Simulation summary

According to r2SCAN+rVV10, the reaction HfCp2Me2 → Hf(C5H5)2Me* + Me* (HfCp2Me2 = bis(cyclopentadienyl)dimethylhafnium) at a full inhibitor layer of aniline (bound by aniline → C6H6N* + ½ H2; 2.7 per nm²), less one molecule per cell, on bare (110) face of tungsten (in-plane cell area 1.48 nm²) has a reacting Hf-C distance at the transition state of 3.28 Å, a reacting Hf-W distance at the transition state of 4.85 Å and a reacting C-W distance at the transition state of 3.10 Å.